Computed values

Q: What does optB88-vdW give for Rh5Ti4Mg (P4/mmm, #123)?
A: The electronic density of states near the Fermi level (within about 0.2 eV) is 0.991 states/eV per atom.

Task: estimate the DFT-PBEsol result for WVNb2 (Fm-3m, #225).
Answer: electronic density of states near the Fermi level (within about 0.2 eV) 1.232 states/eV per atom and average Fermi velocity 5.137 10⁵ m/s

Task: estimate the DFT-PBEsol result for the (010) surface plane of Mo3Hf2Si4 (P21/c, #14) (13.4 Å slab).
Answer: electronic density of states near the Fermi level (within about 0.2 eV) 0.562 states/eV per atom

Q: What does DFT-PBEsol give for the (10-10) surface plane of SnTi6Sb2 (P-62m, #189) (6.2 Å slab)?
A: The electronic density of states near the Fermi level (within about 0.2 eV) is 1.800 states/eV per atom.

Q: What does MS0 give for GaSc3 (P63/mmc, #194)?
A: The electronic density of states near the Fermi level (within about 0.2 eV) is 1.589 states/eV per atom.

Q: What does SCAN+rVV10 give for the (100) surface plane of Co5V (Cmmm, #65) (8.7 Å slab) (remark: doubtful)?
A: The electronic density of states near the Fermi level (within about 0.2 eV) is 0.703 states/eV per atom, the spin polarization ratio near the Fermi energy is -37.99 % and the maximum spin magnetic moment on a single atom is 1.959 μ_B.

Task: estimate the hybrid DFT (HSE06) result for the (10-10) surface plane of In3AgAu2Ca3 (P-62m, #189) (6.8 Å slab) (remark: doubtful).
Answer: electronic density of states near the Fermi level (within about 0.2 eV) 0.425 states/eV per atom

Task: estimate the DFT-PBEsol result for the (100) surface of Ba4LaO5 (I4) (8.5 Å film).
Answer: electronic density of states near the Fermi level (within about 0.2 eV) 0.263 states/eV per atom

Q: What does hybrid DFT (HSE06) give for the (001) surface plane of Cu3Ti-type SnCu3 (9.6 Å slab)?
A: The electronic density of states near the Fermi level (within about 0.2 eV) is 0.269 states/eV per atom.

Task: estimate the hybrid DFT (HSE06) result for the (10-10) surface plane of Zr2Hf (P6/mmm, #191) (4.3 Å slab).
Answer: electronic density of states near the Fermi level (within about 0.2 eV) 0.939 states/eV per atom

Task: estimate the r2SCAN+SOC result for the (11-20) surface of Mg2Pd4AuBi (R-3m) (6.8 Å film).
Answer: electronic density of states near the Fermi level (within about 0.2 eV) 0.501 states/eV per atom

Task: estimate the DFT-PBEsol result for the (100) surface plane of Ga2MoTi3 (Cmmm, #65) (6.4 Å slab).
Answer: electronic density of states near the Fermi level (within about 0.2 eV) 1.279 states/eV per atom

Task: estimate the r2SCAN+rVV10 result for the (110) surface plane of CoIrTi4 (P4/mmm, #123) (8.5 Å slab).
Answer: electronic density of states near the Fermi level (within about 0.2 eV) 0.801 states/eV per atom, spin polarization ratio near the Fermi energy 7.84 % and maximum spin magnetic moment on a single atom 1.377 μ_B

Task: estimate the hybrid DFT (HSE06) result for the (10-11) surface plane of SnGaCu (R-3m, #166) (11.0 Å slab).
Answer: electronic density of states near the Fermi level (within about 0.2 eV) 0.273 states/eV per atom

Task: estimate the TM result for the (010) surface plane of Ga (Cmcm, #63) (16.0 Å slab).
Answer: electronic density of states near the Fermi level (within about 0.2 eV) 0.393 states/eV per atom

Q: What does DFT-PBEsol give for the (010) surface plane of Pd4Pt5 (Immm, #71) (16.5 Å slab)?
A: The electronic density of states near the Fermi level (within about 0.2 eV) is 2.026 states/eV per atom.